Li2BeCo2F8 (space group I212121) by r²SCAN+U -> net magnetic moment 0.5 μB per atom
Mn2GeAs3 (space group Cc) by r2SCAN -> net magnetic moment 1.5 μB per atom
BeAlB (space group F-43m) by PBE -> net magnetic moment 0.0 μB per atom
VMo2C2 (space group Cmcm) by r2SCAN -> net magnetic moment 0.0 μB per atom
BaMgP2Se6 (space group P312) by PBE+D3 -> net magnetic moment 0.0 μB per atom
caesium cadmium bromide (space group I4/mcm) by r2SCAN -> net magnetic moment 0.0 μB per atom
LiBa6SbN2 (space group P-6m2) by r²SCAN+rVV10 (remark: the magnetic order is undecided) -> net magnetic moment 0.1 μB per atom
Mn2TiRuO6 (space group Ibca) by r²SCAN+U -> net magnetic moment 0.8 μB per atom